First-principles data

Compound & Space group & System & Functional & Hole effective mass (harmonic mean over directions) [m_e] & Energy difference ΔE with respect to the unstrained lattice [meV/atom] & Mean in-plane stress (negative in compression) [GPa] \\
\hline
ordered Na$_{0.8}$Li$_{0.2}$I & No. 166 & +1% (11-20) biaxial strain & DFT (r2SCAN) & 0.914 & 0.667 & 0.307 \\